Calculated properties

1. Bi2MgSe4 (R-3m), N_Se center, site 6c at 0 0 0.13: r²SCAN+rVV10 with HSE06 band edges ε(0/-1) − E_v 0.01 eV, E_c − ε(0/-1) 1.19 eV
2. BaGeTeO6 (P-6c2), neutral V_Ge center, Ge-rich: DFT-r2SCAN E_f 10.21 eV
3. Te4O9 (R-3), N_O center, site 18f at 0.03 0.77 0.55: r²SCAN+rVV10 with HSE06 band edges (remark: further charges may be stable) ε(+3/+2) − E_v 0.76 eV, E_c − ε(+3/+2) 2.82 eV, ε(+2/+1) − E_v 1.32 eV, E_c − ε(+2/+1) 2.25 eV, ε(+1/-1) − E_v 1.47 eV, E_c − ε(+1/-1) 2.10 eV
4. CoRh4Ga3 (Pmmm), (010) slab, CoRh2Ga termination above Rh2Ga2: DFT-r2SCAN work function φ 4.82 eV
5. TiSn3O8 (Immm), Sb on Sn's site, site 2b at 0 0.5 0.5: r²SCAN with HSE06 band edges (remark: further charges may be stable) emission FWHM at room temperature for hole capture in charge state 0 0.56 eV
6. silicon diselenide (SiSe2) (I4/mcm), Se_Si center, in the growth that favours it most: r²SCAN+rVV10 with HSE06 band edges (remark: further charges may be stable) formation energy with the Fermi level at midgap 1.65 eV
7. Zn2SeS (P3m1), neutral V_Zn center, site 1b at 1/3 2/3 0.48, Zn-rich: DFT-r2SCAN E_f 3.72 eV
8. magnesium silicide (Mg2Si) (Pnma): DFT-r2SCAN shortest Mg–Si distance 2.64 Å
9. Sc2TeSe2 (Immm), N_Se center: r²SCAN+rVV10 with HSE06 band edges ε(0/-1) − E_v 0.01 eV, E_c − ε(0/-1) 1.33 eV
10. YRhGe2 (Immm), neutral V_Ge center, site 4i at 0 0 0.42, Ge-rich: DFT-r2SCAN E_f 2.19 eV
11. ZrMnSi2 (Immm), (001) slab, 2 Zr termination above ZrSi2 and, on the other side, Mn2Si4 termination above 2 Zr: DFT-r2SCAN γ_avg 2.07 J/m², average tensile surface stress (τ_11 + τ_22)/2 0.8 N/m
12. Y4Ag3Au (P4/mmm), (100) slab, a half layer of Y termination above Ag3Au: DFT-r2SCAN work function φ 3.17 eV
13. barium orthogermanate (Ba2GeO4) (P2_1/c), Cl_O center, site 4e at 0.3 0.51 0.07: r²SCAN with HSE06 band edges ε(+1/-1) − E_v 4.17 eV, E_c − ε(+1/-1) 1.66 eV
14. LaNi3Al9 (R32), (0001) slab, La2Al3 termination above 3 Al and, on the other side, 3 Al termination above 3 Ni: DFT-r2SCAN γ_avg 1.50 J/m², average tensile surface stress (τ_11 + τ_22)/2 1.4 N/m
15. MgGa2GeN4 (I-42m), Li_Mg center: r²SCAN with HSE06 band edges (remark: further charges may be stable) number of unpaired electrons in the 0 charge state 1, number of unpaired electrons in the -1 charge state 0.00
16. Ga3AlO6 (P-1), H_i center: DD-RSH-CAM ε(+1/-1) − E_v 5.43 eV, E_c − ε(+1/-1) 0.86 eV
17. Cu2SiTe3 (Cc), (021) surface, ending in Te over Cu, Te and Si, from the bulk band edges: r²SCAN+rVV10 CBM depth below vacuum 4.00 eV
18. La2RhAl3 (P63/mmc), (10-11) surface, ending in half a plane of Rh over 2 Al: DFT-r2SCAN outward relaxation of surface Rh atoms relative to the slab center -0.51 Å
19. In4Sn3O12 (P1), (310) surface, ending in SnO3 over In3Sn2O6, from the bulk band edges: DFT-HSE06 VBM depth below vacuum 7.53 eV
20. TlNdTe2 (R-3m), (0001) slab, a half layer of Tl termination above Te, from the bulk band edges: DFT-HSE06 (remark: 4f levels left out) CBM depth below vacuum 2.66 eV
21. Cd3ZnSe4 (P-43m), Al_Zn center, in the growth that favours it most: r²SCAN+rVV10 with HSE06 band edges formation energy with the Fermi level at midgap -0.60 eV
22. Zn2TeSe (Cm), (30-1) slab, Zn3Te2Se2 termination above Zn, from the bulk band edges: DFT-HSE06 CBM depth below vacuum 3.66 eV
23. Al4SiO8 (C2/m), F_O center, site 4i at 0.16 0 0.21, in the growth that favours it most: r²SCAN with HSE06 band edges formation energy with the Fermi level at midgap 0.39 eV
24. La4B4Br5 (C2/m), (10-1) slab, Br termination above LaBr2: r²SCAN+rVV10 work function φ 3.20 eV